Task: estimate the harmonic transition-state theory on r2SCAN+rVV10//rev-vdW-DF2 result for the elementary step cyclo[C(CH2CH3)(O)CHCHCHCH]* → cyclo[C(CH2CH3)(O)CCHCHCH]* + H* on the Ru(10-15) surface (remark: the same calculation in rev-vdW-DF2 missed its lab check on barriers).
Answer: log10 of the forward rate constant in s⁻¹ (200 °C) 9.3, log10 of the forward rate constant in s⁻¹ (300 °C) 9.9, log10 of the forward rate constant in s⁻¹ (400 °C) 10.4 and log10 of the backward rate constant in s⁻¹ (300 °C, per site at unit coverages) 7.0

Q: What does harmonic transition-state theory on optB88-vdW//rev-vdW-DF2 give for the dissociation of adsorbed HCO into adsorbed CH and O on O-precovered Mo(110) (10.7 O atoms per nm²) (supercell area of 1.12 nm²) (remark: the same calculation in rev-vdW-DF2 missed its lab check on clean surfaces' barriers; the layer has a lower arrangement that the search missed; the barrier may be far too high, as the path may not begin at the reactant's lowest pose)?
A: The log10 of the forward rate constant in s⁻¹ (200 °C) is -0.4, the log10 of the forward rate constant in s⁻¹ (300 °C) is 1.9, the log10 of the forward rate constant in s⁻¹ (400 °C) is 3.5 and the log10 of the backward rate constant in s⁻¹ (300 °C, per site at unit coverages) is -9.8.